{"formula": "RbNaCd2P2", "sg": "#99", "case": "constrained to the RbNaMg2P2 lattice", "xc": "DD-RSH-CAM", "calculated smallest direct gap [eV]": 1.051}
{"formula": "1T-HfS2", "xc": "r2SCAN+D3(BJ)", "remark": "doubtful: two programs disagree under rVV10", "mean lattice thermal conductivity at 300 K [W/(m K)]": 13.05, "lattice thermal conductivity across the c axis at 300 K [W/(m K)]": 18.18, "lattice thermal conductivity along the c axis at 300 K [W/(m K)]": 2.794, "mean lattice thermal conductivity at 300 K with a single isotope of each element [W/(m K)]": 13.15}
{"formula": "HfSn2Se6", "sg": "#148", "case": "under an applied pressure of 2 GPa", "xc": "LDA", "density of states within about 0.2 eV of the Fermi level [states/eV per atom]": 0.195}
{"formula": "NbPt3", "sg": "Pm-3m", "xc": "r2SCAN-L", "density of states within about 0.2 eV of the Fermi level [states/eV per atom]": 1.389, "mean Fermi velocity [10⁵ m/s]": 2.433}
{"formula": "Ga2S2Se", "sg": "#9", "case": "-3% biaxial strain parallel to (001)", "xc": "PBEsol", "lowest optical phonon at the zone centre (negative if imaginary) [cm⁻¹]": 59.94}
{"formula": "Sr2MgTeO6", "sg": "#12", "xc": "PBEsol", "calculated band gap [eV]": 2.73}
{"formula": "Ti6Nb4CoPd", "sg": "#139", "case": "+1% biaxial strain parallel to (110)", "xc": "PBEsol", "strain normal to the (110) plane [%]": -1.415}
{"formula": "ordered Hf0.2Zr0.8", "sg": "#87", "xc": "HSE06", "remark": "without LO-TO splitting", "top optical phonon [cm-1]": 150}
{"formula": "ordered AlP0.6As0.4", "sg": "#160", "xc": "PET-OMat-S (machine-learned potential)", "volume [Å³/atom]": 21.9}
{"formula": "CdHgTe2", "sg": "R3m", "xc": "MACE-MPA-0 (machine-learned potential)", "energy of formation [eV/atom]": -0.34}
{"formula": "LuWF6", "sg": "Fm-3m", "xc": "vdW-DF-cx", "volume [Å³/atom]": 18.3}
{"formula": "AlB3N4", "sg": "#115", "case": "+3% [110] uniaxial strain", "xc": "PBEsol", "calculated smallest direct gap [eV]": 3.116}
{"formula": "RuCuZn2", "sg": "#123", "xc": "MACE-MPA-0 (machine-learned potential)", "remark": "without LO-TO splitting", "top optical phonon [cm-1]": 227}
{"formula": "La4Cu2O", "sg": "I4/mmm", "xc": "PBEsol", "energy of formation [eV/atom]": -0.84}
{"formula": "InNiVBr6", "sg": "#149", "xc": "r²SCAN", "remark": "not the ground state; without LO-TO splitting", "top optical phonon [cm-1]": 223}
{"formula": "Nb6CN5", "sg": "#155", "xc": "PET-OMat-S (machine-learned potential)", "lowest optical phonon at the zone centre (negative if imaginary) [cm⁻¹]": 196.5}
{"formula": "Li2SiSSe2", "sg": "Cmc21", "xc": "PET-OMAD-S (machine-learned potential)", "energy of formation [eV/atom]": -0.93}
{"formula": "TiTe3", "sg": "#63", "xc": "r2SCAN+D3(BJ)", "density of states within about 0.2 eV of the Fermi level [states/eV per atom]": 0.302}
{"formula": "dolomite-type SrMgC2O6", "xc": "mBEEF", "remark": "doubtful: it includes the strain energy of another functional's geometry", "energy of formation [eV/atom]": -2.43}
{"formula": "K2Mg2PAs", "sg": "#99", "xc": "r²SCAN", "mean electron mass [m_e]": 0.20}
{"formula": "Ba2Se3", "sg": "#36", "xc": "r²SCAN", "energy of formation [eV/atom]": -1.84}
{"formula": "Cu2ZnGeTeS3", "sg": "#8", "xc": "SevenNet-0 (machine-learned potential)", "energy of formation [eV/atom]": -0.36}
{"formula": "CuGePTe", "sg": "R3m", "xc": "r2SCAN+D3(BJ)-ATM", "density of states within about 0.2 eV of the Fermi level [states/eV per atom]": 0.289, "mean Fermi velocity [10⁵ m/s]": 4.337}
{"formula": "LaIr2B2C", "sg": "#139", "xc": "r²SCAN", "volume [Å³/atom]": 13.1}